First-principles data

## tetragonal ordered Sr0.5Ca0.5FeO3 (P4/mmm)
LAK results
remark: doubtful
DOS within ~0.2 eV of EF: 0.107 states/eV per atom
spin polarization P close to the Fermi level: 77.34 %

## tetragonal In3Te2S (I4/mmm), at 6 gigapascals
DFT (LDA) results
DOS within ~0.2 eV of EF: 0.398 states/eV per atom

## trigonal scandium fluoride (ScF3) (P-3m1)
DFT (r2SCAN) results
theoretical minimum direct band gap: 6.392 eV

## orthorhombic TiTaRuCo5 (Pmm2), +2% biaxial strain parallel to (100), zero out-of-plane strain
MACE-MPA-0 (machine-learned potential) results
E_strained − E_unstrained: 14.18 meV/atom
average of the two in-plane principal stresses (tension taken as positive): 8.765 GPa